Simulation summary

| Compound | System | Method | Remark | Result |
|---|---|---|---|---|
| rutile-phase TiO2 doped substitutionally with 2 In in place of Ti and interstitially with 2 Li per 8 formula units | most favorable arrangement found, C2 symmetry, no external stress | r2SCAN+rVV10 | not checked against measurements | share of O in the valence band edge 0.98; share of Ti in the conduction band edge 0.81; share of In in the conduction band edge 0.10; share of O in the conduction band edge 0.08 |
| NiCl2(10-14) with a single NiCl2 unit added | reaction Ni* + 2 Cl* + Hhfac(g) → NiCl(hfac)(g) + HCl(g) at the added Ni atom (originally bonded to 4 Cl), 1.44 nm² slab cell | RPBE//r2SCAN+rVV10 | r2SCAN+rVV10 missed its lab check on which materials etch; its electronic state is in doubt | overall reaction energy per atom removed 0.25 eV |
| Sn(NMe2)4 adsorbed on bare NiSi(010), in the setting Pnma, whose b is the shortest axis | adsorbed without dissociation, 0.44/nm² | vdW-DF2 | the thin slab distorts; the surface is metastable, as it has a lower form; at best metastable, as a reacted form is lower in r2SCAN+rVV10 | shortest bond from adsorbate N to surface Ni 2.09 Å |
| Σ11 (113) twin boundary in B20 CoSi | - | PBEsol | not checked against measurements | work of separation 4.03 J/m² |
| wurtzite gallium nitride | nearest-neighbor F_N–F_i pair, charge +1, atom: F with 2 Ga at 1.92 to 1.93 Å and 1 F at 2.13 Å, part of the defect | PBEsol ΔSCF on r2SCAN geometries | such values missed their lab check, which had only other elements | core-level F 1s binding-energy shift (relative to F on N's site at charge +2) -1.33 eV |
| amorphous indium gallium zinc oxide with an atomic ratio of In:Ga:Zn = 1:1:2 | In atom (bonded to 5 O at 2.07 to 2.27 Å), pristine, quenched model 5 | r2SCAN with semicore states | such values missed their lab check, which had only other elements; a learned potential made the glass | quadrupole coupling C_Q of ¹¹⁵In -206 MHz |
| H at the coincidence interface of Ru(0001) with Ti(0001) | one solute atom per 1.01 nm², matched at 16:13 surface cells, rotated by 13.9°, Ti strained by 2.2% and 2.2% | RPBE | the same calculation in r2SCAN missed its lab check; an idealized interface, with no sites tried inside the Ti; the conductor would break within itself first | Rice-Wang change in the work of separation per solute atom (negative if embrittling) (solute on the Ru fracture surface) 0.06 eV |
| gaseous SiF2Cl2 | name: dichlorodifluorosilane | CCSD(T)//ωB97X-D3(BJ) | not checked against measurements | anion vertical detachment energy 2.73 eV |
| Cl-covered Si(110) | neutral C atom on Si's site, 1.25 nm² cell | RPBE//r2SCAN+rVV10 | r2SCAN+rVV10 missed its lab check; includes the strain of a crowded layer | segregation energy from the sixth atomic layer to the top atomic layer (negative if favourable) -0.21 eV; segregation energy from the sixth atomic layer to the second atomic layer (negative if favourable) -0.67 eV; segregation energy from the sixth atomic layer to the third atomic layer (negative if favourable) -0.21 eV; segregation energy from the sixth atomic layer to the fourth atomic layer (negative if favourable) -0.09 eV |
| hydroxylated α-Al2O3(0001), with 15.3 bridging OH per nm² | band of the antisymmetric Hf-Cl stretch of Cl bonded to Hf (one mode per cell) at the reacting site before the step O-H* + O-HfCl3* → (O)2HfCl2* + HCl (earlier: HfCl4 binds at O-H and loses Cl as HCl), 1.4 nm² cell | PBEsol | not checked against measurements; less sure, as it couples to atoms that were held | infrared intensity (per cell, field normal to the surface) 3.7 km/mol |
| gaseous AsF⁻ | doublet, anion of: arsenic monofluoride | ωB97X-D3(BJ) | - | Hirshfeld charge on the As atom -0.67 e; Hirshfeld charge on the F atom -0.34 e; Hirshfeld spin population on the As atom 0.94; Hirshfeld spin population on the F atom 0.06 |
| one added water molecule (whole or as two hydroxyls) in amorphous Ga-Zn oxide (Ga:Zn = 5:1) | at a site beside a void where it rests at charge 0 as two hydroxyls, with O bonded to Ga at 1.90 Å, Ga at 1.93 Å, Zn at 2.18 Å, and O bonded to Ga at 1.89 Å | HSE06 (relaxed in HSE06) | a learned potential made the glass; not checked against measurements, and a related check on crystals missed; one site in one model; includes a lasting rearrangement of the glass | energy as two hydroxyls less that as the whole molecule -0.03 eV |